Calculated properties

Y2PtAg in P4/mmm, (110) surface, 7.4 Å film / WC (remark: doubtful) / density of states within about 0.2 eV of the Fermi energy 0.800 states/eV per atom
monoclinic W2Mo3NbCN5 in Pm / MS-B86bl (remark: doubtful: it includes the strain energy of another functional's geometry) / mixing enthalpy with respect to Pm NbW5CN5 and Pm NbMo5CN5 -12.08 meV per atom
orthorhombic Ga3FeMg2(010) surface in Cmcm, slab thickness = 8.5 Å / r²SCAN / surface energy 1.3 J/m^2
tetragonal MnKCl3(100) surface in P4/mbm, slab thickness = 6.9 Å / HSE (remark: not the ground state) / electron affinity 2.0 eV
LiZrSe2 in P-3m1, (10-10) surface, 9.6 Å film / r2SCAN+SOC (remark: doubtful: it includes the strain energy of another functional's geometry) / surface energy 0.6 J/m^2
rhombohedral TiWHf2C4(11-20) surface in R3m, slab thickness = 4.7 Å / PET-OMat-S (machine-learned potential) / surface energy 3.2 J/m^2
stannite SnHgCu2Se4 in I-42m, substitutional Pd impurity at the Sn site, site fraction 1/5 / HSE (remark: doubtful: a missing or small moment may come from starting with too little spin, or none) / theoretical energy gap between occupied and unoccupied states 0.000 eV
hexagonal Ga3Pd2Y3Ge(10-10) surface in P-62m, slab thickness = 6.4 Å / PET-OMat-S (machine-learned potential) / surface energy 1.1 J/m^2
tetragonal Pd9Hf2La in P4/mmm, substitutional Ti impurity at the Hf site, site fraction 1/4 / HSEsol / density of states within about 0.4 eV of the Fermi energy 0.114 states/eV per atom
orthorhombic Y2CsBr7 in Cmmm / GGA-PBEsol / volume per atom 35 A^3/atom
cubic ZrAg3NaSe4 in P-43m / MACE-MPA-0 (machine-learned potential) / volume per atom 29 A^3/atom
orthorhombic RhIr2 in Immm / HISS / density of states within about 0.4 eV of the Fermi energy 0.646 states/eV per atom
tetragonal Al3Ag4MgCa2 in P-4m2 / DFT-LDA / density of states within about 0.4 eV of the Fermi energy 0.518 states/eV per atom
monoclinic GaAl3In6P10 in Pm / SevenNet-l3i5 (machine-learned potential) / mixing enthalpy with respect to R3m In3Al2P5 and R3m In3Ga2P5 -0.683 meV per atom
orthorhombic CoCaO2 in Cmmm / SCAN+rVV10 / total magnetic moment per atom 0.8 μB per atom
Pb2CdSeTe2 in C2/m, neutral Cd vacancy (next to 6 Te), 36-atom cell / r²SCAN / mean radial shift ⟨Δr⟩ of the defect's first neighbours (negative if inward) 0.069 Å
ZrRb2Br6, (111)-cut slab, thickness: approx. 12 Å, indexing: ordered cell, substitution: Cs for outermost Rb / HISS / ionization potential (IP) 7.4 eV
rhombohedral Al2Mo3W3 in R32, substitutional Ga impurity at the Al site, site fraction 1/8 / GGA-PBEsol / density of states within about 0.4 eV of the Fermi energy 0.400 states/eV per atom
stannite CdCu2GeSe4, substitutional Sn impurity at the Ge site, site fraction 1/8 / SevenNet-0 (machine-learned potential) / substitution energy E_sub -0.2 eV
monoclinic SnZrGe2Si4O16 in Cm / rigid-ion Morse (force field) / volume per atom 10 A^3/atom
monoclinic SnRu5Sc6 in C2/m, substitutional Lu impurity at the Sc site (9-fold site), site fraction 1/12 / r2SCAN+SOC (remark: doubtful: it includes the strain energy of another functional's geometry) / substitution energy E_sub 0.4 eV
tetragonal CoMoNb2(110) surface in P4/mmm, slab thickness = 6.7 Å / GGA-PBEsol / average distance from each atom to its closest neighbor 2.603 Å / vertical distance between the film's topmost and bottommost nuclei 4.415 Å / minimum nearest-neighbour distance 2.461 Å
In7AlP7As in Pm, neutral P vacancy (site 3 of 7), 32-atom cell, from the pure elements / DFT-LDA (remark: doubtful: it includes the strain energy of another functional's geometry) / defect formation energy 2.7 eV
monoclinic Zn6S2SeTe3 in Cm, neutral O interstitial defect, 36-atom supercell, elemental reference states / r²SCAN / defect formation energy -0.4 eV
Nb4AuZnC2 in P-6m2, neutral C-on-Zn antisite, 32-atom cell / HSE / density of states within about 0.4 eV of the Fermi energy 0.367 states/eV per atom
tetragonal W3Ta2 in P4/mmm / HSE / density of states within about 0.2 eV of the Fermi energy 0.508 states/eV per atom
Mg2BeCdS4 in R3m, In substituting for Cd (site 1 of 2), 1 in 6 / DFT-LDA (remark: doubtful: the moment doesn't fit the electron count, so bands are partly filled on this k-mesh) / theoretical largest energy gap near the Fermi level 1.229 eV / theoretical energy gap between occupied and unoccupied states 0.000 eV
hexagonal Sn6Nb6Sr in P6/mmm, neutral Sn vacancy (site 3 of 3), 26-atom supercell, elemental reference states / r²SCAN / defect formation energy 3.2 eV
tetragonal PoGa2Se4(100) surface in I4/m, slab thickness = 11.3 Å / r²SCAN / ionization potential (IP) 5.8 eV
monoclinic GaCrSe3 in P21/m, freestanding sheet, 1L / DFT-LDA (remark: doubtful: it includes the strain energy of another functional's geometry) / enthalpy of formation -0.4 eV per atom
CaScS2 in R-3m, neutral N interstitial, 28-atom cell / r²SCAN / maximum host-atom displacement 0.365 Å
InGaAlP3 in Pm, Ge substituting for Ga (site 1 of 2), 1 in 4 / r²SCAN / substitution energy E_sub 1.7 eV